First-principles data

formula, case, method, remark, site spin magnetisation (Voronoi-cell integration) [electrons]
Si (elemental silicon), "substitutional Re dopant, charge 0, spin 1/2, about D2d symmetry, nucleus: Si with 3 Si at 2.36 to 2.37 Å and 1 Re at 2.37 Å, 2.37 Å from the atom with the most spin, mean of 4 alike", DD-PBE0 on HSE06 geometries, a mean over unlike nuclei or directions, 0.007